{"compound": "TaNb3As2N2", "space_group": "Cm", "method": "PET-OMAD-S (machine-learned potential)", "Voigt–Reuss–Hill shear modulus [GPa]": 130.9, "Young's modulus (Voigt–Reuss–Hill average) [GPa]": 328.3}
{"compound": "LiCuCl2", "space_group": "Pmn21", "method": "PET-OMAD-S (machine-learned potential)", "Voigt–Reuss–Hill shear modulus [GPa]": 7.69, "Young's modulus (Voigt–Reuss–Hill average) [GPa]": 21.60}
{"compound": "In2GaPAs2", "space_group": "I-4m2", "method": "DFT-PBE", "remark": "doubtful", "Voigt–Reuss–Hill shear modulus [GPa]": 29.51, "Young's modulus (Voigt–Reuss–Hill average) [GPa]": 75.16, "elastic stiffness c11 [GPa]": 97.51, "elastic stiffness c12 [GPa]": 26.41, "elastic stiffness c13 [GPa]": 41.35, "elastic stiffness c33 [GPa]": 84.98}
{"compound": "Y2CN", "space_group": "R-3m", "method": "PET-OMat-S (machine-learned potential)", "Voigt–Reuss–Hill shear modulus [GPa]": 73.63, "Young's modulus (Voigt–Reuss–Hill average) [GPa]": 186.0, "elastic stiffness c11 [GPa]": 219.5, "elastic stiffness c12 [GPa]": 94.34, "elastic stiffness c13 [GPa]": 78.59, "elastic stiffness c33 [GPa]": 235.0}